* Li2TlBi3F16 (P2, no. 3): r2SCAN, static, by perturbation theory static powder d_eff 8.36 pm/V, maximum static SHG coefficient for parallel polarizations 14.06 pm/V
* Ti3P (I-4): r2SCAN theoretical density 4.72 g cm⁻³, ΔE vs. competing phases 15 meV/atom, cohesive energy (E_coh) 5.27 eV atom⁻¹, DOS at the Fermi level 0.62 per eV per atom [experimental value: Ti3P (P42/n): density 4.64 g/cm³ (X-ray)]